gas-phase ligand-exchange reaction SiBr4 + AlCl3 → SiBr3Cl + AlBrCl2 by CCSD(T)//ωB97X-D3(BJ) (remark: not checked against measurements; its basis overbinds saddles with such heavy atoms, so the barrier is probably too low) => singlet TS enthalpy relative to isolated reactants (T = 298 K) 64.2 kJ mol⁻¹
oxygen vacancy near the a-SiO2/a-InGaZnO4 interface (model 2), 1.8 Å into the amorphous SiO2 from interface 1, total charge 0, reaction: Si-Si + H2O → Si-OH + H-Si by r2SCAN + harmonic transition-state theory (remark: one path at one site in one model; the bonds that change differ from those named; may include a change elsewhere in the stack; more than one step, with one saddle converged; only H's modes are counted, with one too many at the saddle; no tunnelling; not checked against measurements) => k_H/k_D for the forward reaction at 125 °C 1.4, k_H/k_D for the forward reaction at 400 °C 1.2, reverse H/D kinetic isotope effect at 125 °C 0.8, reverse H/D kinetic isotope effect at 400 °C 0.9
polar orthorhombic HfO2 with Ce substituting for 6.25% of the cations, (001)-oriented film, ε = +3% (biaxial), one Hf30Ce2O64 special quasirandom structure, monodomain, x1 along the long cell axis, x3 along P referenced to fluorite by r2SCAN+rVV10 => clamped-ion e33 0.55 C/m², internal-strain term of e33 -3.15 C/m², elastic stiffness coefficient C33, clamped-ion contribution 414 GPa
defect-free freestanding graphene with one O atom on it by rev-vdW-DF2 on r2SCAN+rVV10 geometries (remark: r2SCAN+rVV10 missed the one such barrier measured; bonds of the sheet break open; partly strain, at r2SCAN+rVV10's lattice constant) => energy at the translocation transition state referenced to the gas-phase atom 2.93 eV, energy relative to ½ O2 (at the transition state for passing through) 5.99 eV